- CrTaO4 (P2/c): r2SCAN average volume per atom 10.7 A^3/atom
- Ra3SnO (No. 221): r2SCAN+rVV10 net spin moment 0.00 μ_B/atom
- LaLuTiO5 (Pnma): HSE06 ΔE vs. competing phases 19 meV per atom
- delafossite copper scandium oxide (No. 166): r2SCAN shear modulus of elasticity 49 GPa, Young's modulus E 134 GPa
- Th2Pd6Ge (Fm-3m): r2SCAN mass density 11.37 g/cc, cohesive energy Ec 5.21 eV atom⁻¹, electronic DOS g(EF) 0.71 per eV per atom
- Ta4MnSi3 (310) (No. 140): r2SCAN workfunction 4.19 eV
- InAlO3 (No. 15): r2SCAN average volume per atom 11.7 A^3/atom
- Mn3Pt7Au2 (010) (No. 20): r2SCAN workfunction 5.11 eV